Computed values

gas-phase reaction AlMe2(tBu) → AlHMe2 + Me2C=CH2 by ωB97M-V//PBE0-D3(BJ) (remark: this method missed its lab check) => enthalpy of activation, ΔH‡, at T = 298 K for one step 127.2 kJ mol⁻¹, ΔG‡ (298 K, 1 bar), one step 136 kJ mol⁻¹, ΔG‡ (500 K, 1 bar), one step 141 kJ mol⁻¹, ΔG‡ (700 K, 1 bar), one step 144 kJ mol⁻¹
the gas-phase reaction InMe2(iPr) → InHMe2 + propene by ωB97M-V//PBE0-D3(BJ) (remark: not checked against measurements) => enthalpy of activation, ΔH‡, at T = 298 K for one step 150.0 kJ mol⁻¹, ΔG‡ (298 K, 1 bar), one step 158 kJ mol⁻¹, ΔG‡ (500 K, 1 bar), one step 161 kJ mol⁻¹, ΔG‡ (700 K, 1 bar), one step 165 kJ mol⁻¹
gas-phase reaction Hf(CH3O)3Cp + Si(NH2)4 → Hf(NHSi(NH2)3)(CH3O)3 + CpH, second reactant: a molecular model of an amino group; surface modeled: silicon nitride by r2SCAN-D4//ωB97X-D3(BJ) (remark: not checked against measurements; another of the model's groups binds in the highest saddle, which may lie too low) => enthalpy of activation at 298 K (singlet pathway, from separated reactants) 36.6 kJ mol⁻¹
the gas-phase protolysis MoF6 + HN(CH3)2 → Mo(N(CH3)2)F5 + HF by r2SCAN-D4//ωB97X-D3(BJ) (remark: the same calculation in ωB97M-V missed its lab check on activation energies) => enthalpy of activation at 298 K (singlet pathway, from separated reactants) 40.7 kJ mol⁻¹
the gas-phase ligand exchange MoH2Cp2 + SiH2I2 → MoHCp2I + SiH3I by r2SCAN-D4//ωB97X-D3(BJ) (remark: not checked against measurements; part of the path wasn't followed, so the barrier may be higher) => enthalpy of activation at 298 K (singlet pathway, from separated reactants) 89.7 kJ mol⁻¹
ligand-exchange pathway from WCl6 + SiH2Cl2 to WHCl5 + SiHCl3 in the gas phase by PBE0-D3(BJ)//ωB97X-D3(BJ) (remark: not checked against measurements) => enthalpy of activation at 298 K (singlet pathway, from separated reactants) 86.2 kJ mol⁻¹
gas-phase reaction BH2(NEt2) → BH3 + EtN=CHMe by CCSD(T)//PBE0-D3(BJ) (remark: not checked against measurements; the saddle lies below the separated products) => enthalpy of activation, ΔH‡, at T = 298 K for one step 212.7 kJ mol⁻¹
gas-phase reaction ZrCl3(NHiPr) → ZrCl3(NH2) + propene by PBE0-D3(BJ) (remark: not checked against measurements) => enthalpy of activation, ΔH‡, at T = 298 K for one step 278.0 kJ mol⁻¹, STS − S_reactants at 298 K and 1 bar, single step 10 J/(mol K)
gas-phase reaction WO2I2 + NH3 → WO2I(NH2) + HI by PBE0-D3(BJ) (remark: not checked against measurements; the barrier from the reactants' complex may be much higher) => enthalpy of activation at 298 K (one step, relative to separated reactants) 58.0 kJ mol⁻¹, activation entropy at 298 K and 1 bar for a single step, relative to separated reactants -144 J/(mol K)
gas-phase reaction SiEt4 → SiHEt3 + C2H4 by CCSD(T)//PBE0-D3(BJ) (remark: not checked against measurements) => enthalpy of activation, ΔH‡, at T = 298 K for one step 365.1 kJ mol⁻¹
the gas-phase reaction SiH3(hmds) → SiH2 + SiMe3(NHSiMe3), hmds: bis(trimethylsilyl)amido by ωB97M-V//PBE0-D3(BJ) (remark: not checked against measurements) => enthalpy of activation, ΔH‡, at T = 298 K for one step 295.6 kJ mol⁻¹, ΔG‡ (298 K, 1 bar), one step 295 kJ mol⁻¹, ΔG‡ (500 K, 1 bar), one step 295 kJ mol⁻¹, ΔG‡ (700 K, 1 bar), one step 294 kJ mol⁻¹
gas-phase reaction Mo(N(CH3)2)4 → MoH(N(CH3)2)3 + CH3NCH2 by ωB97M-V//PBE0-D3(BJ) (remark: this method missed its lab check on main-group barriers; the saddle lies below the separated products; unsure, as CCSD(T) disagrees; the products need a change of spin) => ΔH‡ at 298 K for one step 133.2 kJ mol⁻¹
gas-phase addition reaction of RuOF4 with NH3 giving Ru(NH2)(OH)F4 by PBE0-D3(BJ)//ωB97X-D3(BJ) (remark: not checked against measurements; spin-contaminated) => activation enthalpy at 298 K relative to the separated reactants on the triplet surface 75.7 kJ mol⁻¹
ligand-exchange pathway from MoF6 + SiCl4 to MoClF5 + SiCl3F in the gas phase by r2SCAN-D4//ωB97X-D3(BJ) (remark: not checked against measurements) => enthalpy of activation at 298 K (singlet pathway, from separated reactants) 112.6 kJ mol⁻¹
WF5 + SiH3F abstraction channel of the gas-phase WF6 + SiH3 reaction by PW6B95-D3(BJ)//ωB97X-D3(BJ) (remark: the same calculation in ωB97M-V missed its lab check on activation energies; strong spin-orbit coupling is left out) => enthalpy of activation at 298 K (doublet pathway, from separated reactants) 14.8 kJ mol⁻¹
SiH2N(CH3)2 + H2O abstraction channel of the gas-phase SiH3N(CH3)2 + OH reaction by r2SCAN-D4//ωB97X-D3(BJ) (remark: the same calculation in ωB97M-V missed its lab check on activation energies) => enthalpy of activation at 298 K (doublet pathway, from separated reactants) -24.3 kJ mol⁻¹
gas-phase reaction SeH(OiPr) → Se + iPrOH by ωB97M(2)//PBE0-D3(BJ) (remark: not checked against measurements; the products need a change of spin) => enthalpy of activation, ΔH‡, at T = 298 K for one step 162.3 kJ mol⁻¹
the gas-phase reaction MoF6 + Si(NH2)(OSiH3)3 → Mo(NHSi(OSiH3)3)F5 + HF, second reactant: a molecular model of an amino group on oxide; surface modeled: silicon oxynitride by PW6B95-D3(BJ)//ωB97X-D3(BJ) (remark: not checked against measurements) => enthalpy of activation at 298 K (singlet pathway, from separated reactants) 56.9 kJ mol⁻¹
gas-phase reaction MoCl5 + SiH(NH2)3 → MoHCl4 + SiCl(NH2)3, second reactant: a molecular model of a hydride on nitride; surface modeled: silicon nitride by ωB97M-V//ωB97X-D3(BJ) (remark: not checked against measurements) => enthalpy of activation at 298 K (doublet pathway, from separated reactants) -10.1 kJ mol⁻¹
the gas-phase reaction Sn(OEt)4 → SnH(OEt)3 + MeCHO by r2SCAN-D4//PBE0-D3(BJ) (remark: not checked against measurements) => enthalpy of activation, ΔH‡, at T = 298 K for one step 170.0 kJ mol⁻¹
gas-phase reaction Hf(OMe)4 + H2O → Hf(OH)(OMe)3 + MeOH by ωB97M(2)//PBE0-D3(BJ) (remark: not checked against measurements; the saddle lies below the separated products; the reactants first form a complex; the barrier from the reactants' complex may be much higher) => enthalpy of activation at 298 K (one step, relative to separated reactants) -7.6 kJ mol⁻¹
the gas-phase reaction Zr(iPr)(OMe)3 → ZrH(OMe)3 + propene by CCSD(T)//PBE0-D3(BJ) (remark: not checked against measurements) => enthalpy of activation, ΔH‡, at T = 298 K for one step 135.5 kJ mol⁻¹
the gas-phase oxidative addition CuCl + SiH2Cl2 → Cu(SiH2Cl)Cl2 by PW6B95-D3(BJ)//ωB97X-D3(BJ) (remark: the same calculation in ωB97M-V missed its lab check on activation energies) => activation enthalpy at 298 K relative to the separated reactants on the triplet surface 229.0 kJ mol⁻¹
gas-phase addition reaction of MoO2I2 with H2 giving Mo(OH)2I2 by ωB97M-V//ωB97X-D3(BJ) (remark: not checked against measurements) => enthalpy of activation at 298 K (singlet pathway, from separated reactants) 218.0 kJ mol⁻¹
gas-phase reaction Zr(NiPr2)(OMe)3 → ZrH(OMe)3 + iPrN=CMe2 by r2SCAN-D4//PBE0-D3(BJ) (remark: not checked against measurements; the saddle lies below the separated products) => enthalpy of activation, ΔH‡, at T = 298 K for one step 142.5 kJ mol⁻¹
the gas-phase reaction HCl + cyclo[OSiH2OSiH2OSiH2] → HOSiH2OSiH2OSiH2Cl, second reactant: a molecular model of a siloxane ring of three Si; surface modeled: silica by PBE0-D3(BJ)//ωB97X-D3(BJ) (remark: not checked against measurements; part of the path wasn't followed, so the barrier may be higher) => enthalpy of activation at 298 K (singlet pathway, from separated reactants) 69.8 kJ mol⁻¹
the gas-phase protolysis NbF5 + CH3CH(CH3)OH → Nb(CH3CH(CH3)O)F4 + HF by PBE0-D3(BJ)//ωB97X-D3(BJ) (remark: the same calculation in ωB97M-V missed its lab check on activation energies; the saddle lies below the separated products) => enthalpy of activation at 298 K (singlet pathway, from separated reactants) -10.2 kJ mol⁻¹
gas-phase conversion of BBr3 to BBr2NHNH2 via protonolysis by N2H4 with release of HBr by r2SCAN-D4//ωB97X-D3(BJ) (remark: the same calculation in ωB97M-V missed its lab check on activation energies) => enthalpy of activation at 298 K (singlet pathway, from separated reactants) -32.7 kJ mol⁻¹
the gas-phase reaction Hf(MeCp)(OtBu)3 → Hf(MeCp)(OH)(OtBu)2 + Me2C=CH2 by ωB97M-V//PBE0-D3(BJ) (remark: not checked against measurements) => enthalpy of activation, ΔH‡, at T = 298 K for one step 251.8 kJ mol⁻¹, ΔG‡ (298 K, 1 bar), one step 252 kJ mol⁻¹, ΔG‡ (500 K, 1 bar), one step 252 kJ mol⁻¹, ΔG‡ (700 K, 1 bar), one step 252 kJ mol⁻¹
gas-phase reaction Si(OCH3)3(CH2CH2CH3) + HOSiH2OSiH2OH → Si(OCH3)2(CH2CH2CH3)(OSiH2OSiH2OH) + CH3OH, second reactant: a molecular model of a pair of neighbouring silanols; surface modeled: silica by ωB97M-V//ωB97X-D3(BJ) (remark: not checked against measurements; a proton relay through the neighboring OH wasn't searched, and can be far lower) => enthalpy of activation at 298 K (singlet pathway, from separated reactants) 51.9 kJ mol⁻¹
the gas-phase reaction Si(nBu)(NMe2)3 → SiH(NMe2)3 + C4H8, C4H8: 1-butene by ωB97M-V//PBE0-D3(BJ) (remark: not checked against measurements) => enthalpy of activation, ΔH‡, at T = 298 K for one step 336.0 kJ mol⁻¹, ΔG‡ (298 K, 1 bar), one step 343 kJ mol⁻¹, ΔG‡ (500 K, 1 bar), one step 346 kJ mol⁻¹, ΔG‡ (700 K, 1 bar), one step 348 kJ mol⁻¹
gas-phase reaction Al(C2H5)2(dmap) → AlH(C2H5)(dmap) + C2H4, dmap: 1-dimethylamino-2-propoxide by r2SCAN+rVV10//PBE0-D3(BJ) (remark: the same calculation in ωB97M-V missed its lab check on main-group barriers) => ΔH‡ at 298 K for one step 186.0 kJ mol⁻¹